{"compound": "CoGeV", "space_group": "P4/nmm", "method": "PET-OMat-S (machine-learned potential)", "energy of formation [eV per atom]": -0.07}